## Ag₂Zn₈Ga (001) in No. 12, film 19.0 angstroms in thickness
optPBE-vdW results
work function: 4.3 eV

## TiNbGe (100) in No. 139, film 11.2 angstroms in thickness
DFT-HSE06 results
work function: 3.9 eV

## YNiSn (101̄0) in No. 189, film 12.5 angstroms in thickness
DFT-r2SCAN results
near-Fermi-level density of states (DOS, window half-width ≈ 0.2 eV): 0.614 states/eV per atom

## HfAuIn in No. 187, Ge on the In site (Ge_In), 1 in every 12 substituted
DFT-PBEsol results
ΔE_sub: -0.4 eV

## FeNi₅Pt₈In₂ in No. 69
DFT-PBEsol results
cell volume per atom: 14 Å3/atom

## FrAt in Pm-3m
DFT-HSE06 results
computed widest DOS gap near the Fermi level EF: 3.429 eV
computed energy of the lowest unoccupied state relative to the highest occupied state: 3.429 eV

## Ti₂MoSb (110) in No. 123, film 9.6 angstroms in thickness
optB88-vdW results
near-Fermi-level density of states (DOS, window half-width ≈ 0.2 eV): 0.902 states/eV per atom

## Pt₃Au in No. 166, neutral interstitial B atom (Bᵢ), simulation box of 36 atoms
DFT-PBEsol results
remark: doubtful: it relaxed to a cell whose proportions differ from the given one's by over 8%
near-Fermi-level density of states (DOS, window half-width ≈ 0.4 eV): 1.060 states/eV per atom